Simulation summary

DFT (PBE) run on Mn3S2Se in I-4m2, spins ferromagnetic (remark: doubtful) finished: density of states within about 0.4 eV of the Fermi energy = 0.336 states/eV per atom, spin polarization near EF = -20.38 %
DFT (PBE) run on HfZr2NbO8 in Pmm2 finished: density of states within about 0.4 eV of the Fermi energy = 0.259 states/eV per atom
DFT (PBEsol) run on RuIr3O8 in R-3 (remark: doubtful: the average over energy may be far from the value at the Fermi level itself, and can even change the other way) finished: density of states within about 0.4 eV of the Fermi energy = 0.580 states/eV per atom
DFT (r2SCAN) run on CrMn2S3 in C2/m finished: density of states within about 0.4 eV of the Fermi energy = 0.329 states/eV per atom, spin polarization near EF = -62.92 %, largest local magnetic moment (spin contribution) = 3.631 μ_B
DFT (LDA) run on Ge2SbGaTe5 in P3m1, P3m1 order with 40% unlike pairs finished: density of states within about 0.4 eV of the Fermi energy = 0.388 states/eV per atom
DFT (LDA) run on cubic spinel CuCr2O4 (remark: doubtful) finished: density of states within about 0.4 eV of the Fermi energy = 0.525 states/eV per atom, spin polarization near EF = 95.97 %
rVV10 run on orthorhombic PdSe2 finished: density of states within about 0.4 eV of the Fermi energy = 0.592 states/eV per atom, shear modulus (VRH average) = 16.05 GPa, Young's modulus E in the Hill approximation = 45.20 GPa, Voigt-Reuss-Hill Poisson ratio ν_VRH = 0.408, longitudinal acoustic velocity (polycrystalline average) = 3.873 km s⁻¹, transverse sound velocity vt of the polycrystalline aggregate = 1.525 km s⁻¹
rSCAN run on Hf3ZrNb2N6 in P3m1, -3% biaxial strain in the (0001) plane finished: density of states within about 0.4 eV of the Fermi energy = 0.311 states/eV per atom
DFT (r2SCAN) run on Si3Sn in P3m1, at 1.5 GPa finished: density of states within about 0.4 eV of the Fermi energy = 0.081 states/eV per atom
rev-vdW-DF2 run on TiVSi in R3m, at 12 GPa finished: density of states within about 0.4 eV of the Fermi energy = 0.885 states/eV per atom
DFT (PBEsol) run on Nb3AlC2 in P63/mmc, +1% biaxial strain in the (0001) plane finished: density of states within about 0.4 eV of the Fermi energy = 0.316 states/eV per atom, strain energy = 3.486 meV atom⁻¹, direction-averaged in-plane stress σip (positive for tension) = 4.183 GPa
PW91 run on CdNiO2 in Fd-3m (remark: doubtful) finished: density of states within about 0.4 eV of the Fermi energy = 0.162 states/eV per atom, spin polarization near EF = -8.71 %
DFT (LDA) run on TiTaW2Co12 in Amm2, +1.5% biaxial strain in the (001) plane, other dimensions held finished: density of states within about 0.4 eV of the Fermi energy = 1.018 states/eV per atom
DFT (PBEsol) run on InAl5N3As3 in P3m1 finished: density of states within about 0.4 eV of the Fermi energy = 0.205 states/eV per atom
revPBE run on Mg5Co9P7 in P-6 finished: density of states within about 0.4 eV of the Fermi energy = 0.637 states/eV per atom
DFT (PBE) run on Ti3MoAl8 in Imm2, -3% biaxial strain in the (001) plane finished: density of states within about 0.4 eV of the Fermi energy = 0.509 states/eV per atom
DFT (r2SCAN) run on hP12-WB2 finished: density of states within about 0.4 eV of the Fermi energy = 0.263 states/eV per atom
DFT (LDA) run on AuCu3O8 in Amm2, at 8 GPa finished: density of states within about 0.4 eV of the Fermi energy = 0.655 states/eV per atom
DFT (LDA) run on AlBP2 in Amm2 finished: density of states within about 0.4 eV of the Fermi energy = 0.087 states/eV per atom
revPBE run on CoWP in Pnma, +1.5% shear strain between [100] and [010] (remark: doubtful: the average over energy may be far from the value at the Fermi level itself, and can even change the other way) finished: density of states within about 0.4 eV of the Fermi energy = 0.637 states/eV per atom
DFT (LDA) run on MoSnS2Se2 in P3m1, on the lattice of ZrSnS2Se2 finished: density of states within about 0.4 eV of the Fermi energy = 0.682 states/eV per atom, largest local magnetic moment (spin contribution) = 0.001 μ_B
PBE+D3(BJ) run on V2Se3Te in Pmn21 finished: density of states within about 0.4 eV of the Fermi energy = 0.542 states/eV per atom, spin polarization near EF = -18.90 %, largest local magnetic moment (spin contribution) = 0.808 μ_B
DFT (PBEsol) run on W2Nb2GeSi7 in Pm finished: density of states within about 0.4 eV of the Fermi energy = 0.265 states/eV per atom
DFT (PBEsol) run on CsRbAg2F6 in I422 finished: density of states within about 0.4 eV of the Fermi energy = 0.254 states/eV per atom
DFT (r2SCAN) run on orthorhombic SrRuO3 finished: density of states within about 0.4 eV of the Fermi energy = 0.836 states/eV per atom
DFT (PBEsol) run on Sc5Al2As7 in C2/m finished: density of states within about 0.4 eV of the Fermi energy = 0.203 states/eV per atom
optB88-vdW run on Pb2HfNbO6 in P4/mmm, P4/mmm order with 33% unlike pairs finished: density of states within about 0.4 eV of the Fermi energy = 0.341 states/eV per atom
DFT (PBE) run on TaWMo2Ge4Si4 in Imm2, at 5 GPa finished: density of states within about 0.4 eV of the Fermi energy = 0.286 states/eV per atom
DFT (LDA) run on SnSi3C2Ge2 in P3m1, +2% biaxial strain in the (0001) plane, other dimensions held finished: density of states within about 0.4 eV of the Fermi energy = 0.122 states/eV per atom, strain energy = 10.11 meV atom⁻¹, direction-averaged in-plane stress σip (positive for tension) = 4.872 GPa
DFT (PBEsol) run on W3Mo5N8 in P-6m2, +1.5% uniaxial strain along [0001], other dimensions held finished: density of states within about 0.4 eV of the Fermi energy = 0.399 states/eV per atom, strain energy = 5.379 meV atom⁻¹, uniaxial stress σ (positive in tension) = 11.62 GPa
DFT (LDA) run on Pb2CGe in Cm, -1% biaxial strain in the (100) plane (remark: doubtful) finished: density of states within about 0.4 eV of the Fermi energy = 0.321 states/eV per atom
WC run on Ta2C in Pbcn, on the lattice of Mo2C finished: density of states within about 0.4 eV of the Fermi energy = 0.335 states/eV per atom